Calculated properties

With transition-state theory on r²SCAN+rVV10, we obtain for a single Sn atom adsorbed at an A-type, square-microfaceted step of Re(0001) (remark: this method missed its lab check on barriers) a single-path hop rate of a step-attached adatom along the step foot at 25 °C of 110 s⁻¹, a single-path hop rate of a step-attached adatom along the step foot at 100 °C of 14000 s⁻¹, a single-path hop rate of a step-attached adatom along the step foot at 250 °C of 3.3e+06 s⁻¹ and a single-path hop rate of a step-attached adatom along the step foot at 400 °C of 6.7e+07 s⁻¹.

Calculations on the gas-phase ion-pair formation e⁻ + GeMe3(NiPr2) → GeMe2(NiPr2)⁺ + CH3⁻ + e⁻ with B2GP-PLYP-D3(BJ)//ωB97X-D3(BJ) (remark: not checked against measurements) yield a minimum energy thermochemically required for the reaction at 0 K of 8.66 eV.